We ran r²SCAN on ZnO (space group P6_3mc) doped with 5.9×10²⁰ cm⁻³ of P replacing 1.39% of the Zn atoms (periodic array of neutral dopants, at the undoped r2SCAN lattice, a competing form, site symmetry m) (remark: not checked against measurements) and found that its total energy relative to the favored structure with 3m site symmetry is 0.47 eV, its mean radius R1 of the first coordination shell of P is 1.986 Å, its minimum nearest-neighbour distance of P is 1.655 Å, its longest P nearest-neighbor bond length is 2.973 Å and its P off-centering distance is 0.05 Å.

We ran r²SCAN on the 3C polytype of SiC (F-43m) with magnesium substituting for 6.25% of the carbon at a dopant density of 3.0×10²¹ cm⁻³ (periodic array of neutral dopants, at the undoped r2SCAN lattice, a competing form, site symmetry 3m) (remark: not checked against measurements) and found that its total energy relative to the favored structure with 3m site symmetry is 0.20 eV, its mean radius R1 of the first coordination shell of Mg is 2.368 Å, its minimum nearest-neighbour distance of Mg is 2.243 Å, its longest Mg nearest-neighbor bond length is 2.410 Å, its Mg off-centering distance is 0.67 Å and its total moment μ_tot per dopant is 2 μ_B.